Crystal	Case	Theory	Remark	C 1s CLS (ref. C bonded to H and 2 O in HCOOH gas) [eV]
(101) surface of α-cristobalite SiO<sub>2</sub> with a single-silanol density of 4.9 nm⁻²	C atom (in CHMnO2; bonded to H and 2 O) of the adsorbed product of the step O-Mn(EtCp)* + HCOOH → O-Mn(O2CH)* + EtCpH (earlier: Mn(EtCp)2 binds at O-H and loses EtCp as EtCpH), areal coverage of 0.61 per square nanometer	PBEsol ΔSCF on r²SCAN+rVV10 geometries	not checked against measurements; the product may have lower forms; less sure, as electrons probably drifted into a level that the hole pulls down	-1.48